Crystal	Space group	Functional	V/N [A^3/atom]
LiBiH6	P312	HISS+SOC	10.6